compound; symmetry; method; calculated band gap [eV]
Al4Cr3; I4/mmm, tetragonal; hybrid DFT (HSE06); 0.00